DFT results

interstitial C near the interface of SiO$_2$ with the polar 4H-SiC faces, (0001) and (000-1), depth 4.5 Å in a-SiO$_2$ from interface 2 with the C face (000$\bar{1}$) of 4H-SiC, bonding 1O+1Si (charge +2) and 1O+2Si (charge -2) by HSE06 hybrid DFT (remark: one site in one model; this method missed its lab check) → isotropic O-17 hyperfine coupling constant of the atom with the largest spin density, charge state +1 -29.9 MHz
rutile TiO2 with 2 In for Ti and 2 interstitial H in 8 formula units, lowest arrangement found, stress-free, space group Ima2, the ideal rutile cell's axes a ≤ b by DFT-LDA (remark: not checked against measurements) → lattice constant a 4.672 Å, unit cell parameter b 4.672 Å, c 3.025 Å, V/f.u. 32.98 Å3, max(abs(α − 90°), abs(β − 90°), abs(γ − 90°)) 2.8 deg
free pair of neutral silicon and zirconium atoms, pair energy minus the sum of the isolated-atom energies, lowest state found by scalar-relativistic MP2 (remark: not checked against measurements) → energy relative to the separated atoms at R = 0.6 Å 621.7 eV, energy relative to the separated atoms at R = 0.7 Å 380.1 eV, energy relative to the separated atoms at R = 0.8 Å 248.6 eV, energy relative to the separated atoms at R = 0.9 Å 166.7 eV, energy relative to the separated atoms at R = 1 Å 109.7 eV, energy relative to the separated atoms at R = 1.1 Å 71.11 eV
amorphous InGaZnO4 of low density (5.53 g/cm³), In atom (bonded to 5 O; 3.53 Å from the defect) at an O vacancy holding one H (charge -1; as H on metal; the missing O was bonded to 1 Ga and 2 Zn; nearest metals Ga at 1.8 Å, Zn at 2.1 Å, Zn at 2.6 Å, In at 2.9 Å and Ga at 3.1 Å) by HSE06 on r²SCAN geometries (remark: such values missed their lab check, which had only other elements; a learned potential made the glass; the structure isn't a minimum in HSE06; it may ionize in a larger cell; metals trap two of the electrons, and in HSE06 such forms are almost never as stable as charge +1; includes a lasting rearrangement of the glass) → C_Q (e²qQ/h) of ¹¹⁵In -238 MHz
fluorinated α-Al2O3(0001), with 15.3 F per nm², reaction Al(acac)2* + F* + Sn(acac)2(g) → Al(acac)3* + SnF(acac)(g) at a top Al atom (originally bonded to 3 O and 3 F), 1.37 nm² cell by rev-vdW-DF2//r²SCAN+rVV10 (remark: not checked against measurements; a state may be metastable) → reaction energy for uptake of the ligand 0.45 eV
T-phase (P42/nmc) ZrO$_2$ (100) film with 8 layers of metal ions and vacuum on both sides, 1 oxygen per 37 Å² of each face exchanged for 2 chlorine apiece, indices for lattice parameters 3.6, 3.6 and 5.2 Å by r²SCAN+rVV10 (remark: not checked against measurements; the k-mesh can miss a band edge) → mean IE of the two faces 8.25 eV, χ (mean of both faces) 4.35 eV, theoretical band gap (counting any surface states) 3.89 eV
interstitial H near the interface of orthorhombic Hf0.5Zr0.5O2(100) on amorphous SiO2, 2.7 Å into the amorphous SiO2 from interface 2, bonded to 1 O at charge +1, bonded to 1 Si + 1 Zr at charge -1, Fermi level at the VBM of orthorhombic Hf0.5Zr0.5O2, against H2 molecules by HISS (remark: one site in one model; its depth differs with its charge; not checked against measurements) → defect formation energy in charge state +1 -5.13 eV, defect formation energy in charge state -1 5.28 eV
A15 SnTa$_3$, crystal structure from r2SCAN by LAK + Boltzmann transport with a constant mean free path (remark: the same calculation in r2SCAN missed its lab check) → low-field Hall coefficient R$_0$ at T = 295 K 3.50 ×10⁻¹⁰ m³/C
amorphous In-Ga-Zn-O (In:Ga:Zn = 1:1:4), Zn atom (bonded to 4 O at 1.86 to 2.12 Å), non-defective cell, melt-quench realization 2 by HSE06 on r²SCAN geometries (remark: such values missed their lab check; a learned potential made the glass) → ⁶⁷Zn quadrupolar coupling constant C_Q 35.0 MHz
reaction NiCp2(g) + SiH4(g) → NiSi(s) + 2 CpH(g) + H2(g) by CCSD(T) with measured sublimation enthalpies and rev-vdW-DF2's formation energy of the solid → ΔH(298 K) of reaction -1.43 eV
wurtzite ZnO (11$\bar{2}$0) slab model (space group P63mc, 10 cation layers, no substrate), 3 H$_2$O adsorbed on each surface per 29 Å² cell by r²SCAN on r²SCAN+rVV10 geometries (remark: the same calculation in r2SCAN+rVV10 missed its lab check) → γ$_{surf}$ (mean of both faces, relative to the crystal and free H2O at 0 K) -0.53 J/m², adsorption energy per H$_2$O relative to the bare film (negative if favorable) -1.025 eV
junction of two bcc Mo(001) electrodes separated by O at 3.4 atoms per nm², stack order bottom → top, close-packed rows ∥ by r2SCAN meta-GGA (remark: an idealized interface) → mean net Bader charge on interlayer O -1.19 e, smallest distance between an oxygen atom and any molybdenum atom 2.02 Å
gas-phase dissociative electron attachment e⁻ + Bi(vinyl)2 → Bi(vinyl)⁻ + C2H3 by ωB97M-V//ωB97X-D3(BJ) (remark: not checked against measurements) → thermochemical threshold E$_{th}$(0 K) 1.03 eV
ZrN in Fm-3m, neutral Zr vacancy by PBEsol on r²SCAN geometries (remark: not checked against measurements) → E$_{form}$ vs. elemental bulk Zr 3.44 eV
electron-induced loss of a singly charged chlorine cation from gas-phase AsFCl$_2$ leaving neutral AsFCl and 2 free electrons by B2GP-PLYP-D3(BJ)//ωB97X-D3(BJ) (remark: not checked against measurements) → thermochemical threshold E$_{th}$(0 K) 16.14 eV
ion-pair production in the gas phase (e + POCl$_3$ → POCl$_2$⁺ + Cl⁻ + e) by PBE0-D3(BJ)//ωB97X-D3(BJ) (remark: not checked against measurements) → thermochemical threshold E$_{th}$(0 K) 9.08 eV
H$_2$* ⟶ 2 H* on TaSi$_2$(10$\bar{1}$2) with Si termination by r²SCAN+rVV10//rev-vdW-DF2 (remark: not checked against measurements) → energy of reaction with all species adsorbed separately -0.87 eV
α-cristobalite SiO$_2$(101) slab terminated with F at an areal density of 4.9 nm⁻², etch step (*O)2SiF2 + HF(g) + HF(g) → (*O)SiF3 + *OH + HF(g) (HF breaking the Si-O back bond, with a second HF as the proton's relay; once the site has reacted with 1 HF), simulation cell of 1.63 nm² by r²SCAN+rVV10 → vacuum-referenced energy of the slab's highest occupied state after reaction and desorption of any volatile product -9.11 eV, lowest unoccupied eigenvalue of the reacted slab, referenced to the vacuum level, with no gas-phase products present -2.25 eV, change in outward dipole moment per cell after the reaction step and removal of any gaseous product, relative to the surface before the step 0.03 e Å
clean RuAl(110), Si atom (bonded to O and 3 C) of intact adsorbed SiMe3(OH), coverage 1.00 × 10¹⁴ cm⁻² by PBEsol ΔSCF on r²SCAN+rVV10 geometries (remark: its lab check passed, but had no case like this; the hole is probably overscreened in this small cell) → Si 2p3/2 XPS peak position on a Fermi-referenced binding-energy scale calibrated with one measured line 101.35 eV
*TiF$_2$ + *H → *TiF + *HF on the mixed Si/Ti-terminated Ti$_5$Si$_3$(0001) surface by rev-vdW-DF2 (remark: this method missed its lab check; the program warned about an electronic state) → E$_{act}$ vs. separately adsorbed reactants 3.16 eV
TiAl$_2$ in Cmmm, stoichiometric, a < b by RPBE + transition-state theory with r²SCAN vibrations (remark: the same calculation in r2SCAN missed its lab check on diffusion in compounds; a lower path may exist) → Arrhenius activation energy of the a-axis net-transport diffusion coefficient (not the tracer one) of Ti at 300 °C 3.46 eV, lg D of Ti parallel to a at 100 °C, mass-transport diffusivity rather than tracer diffusivity, D in cm² s⁻¹ -47.2, lg D of Ti parallel to a at 300 °C, mass-transport diffusivity rather than tracer diffusivity, D in cm² s⁻¹ -31.0, lg D of Ti parallel to a at 400 °C, mass-transport diffusivity rather than tracer diffusivity, D in cm² s⁻¹ -26.5
AlBr3 adsorbed on Al-terminated Al3Ti(110) by optB88-vdW//rev-vdW-DF2 (remark: the same calculation in rev-vdW-DF2 missed its lab check) → adsorption energy E$_{ads}$ (negative = bound) -2.18 eV, formation energy relative to Al(s), HBr(g) and H$_2$(g) -5.44 eV
zirconium substituting for tungsten next to one hydrogen adatom in free-standing monolayer 2H-WSe$_2$ by HSE06 hybrid DFT (remark: the same atoms are lower as another defect; such sites, shapes and spins missed their lab check) → nearest-neighbor distance of the Zr atom (to H) in the 0 charge state 2.04 Å, Bader (QTAIM) charge of the Zr atom, q = 0 1.75 e, nearest-neighbor distance of the H atom (to Se) in the 0 charge state 1.59 Å, Bader (QTAIM) charge of the H atom, q = 0 -0.09 e, net magnetic moment from spin at q = -1 0.0 Bohr magnetons, nearest-neighbor distance of the Zr atom (to H) in the -1 charge state 2.02 Å
indium gallium oxide (amorphous, 3 In per 1 Ga), In atom (bonded to 5 O; 3.53 Å from the defect) at interstitial H (charge +1; as a hydroxyl; nearest metals In at 2.8 Å, Ga at 2.9 Å, In at 2.9 Å, In at 3.1 Å and In at 3.1 Å) by LAK on r²SCAN geometries (remark: such values missed their lab check, which had only other elements; a learned potential made the glass; includes a lasting rearrangement of the glass) → C_Q (e²qQ/h) of ¹¹⁵In 99 MHz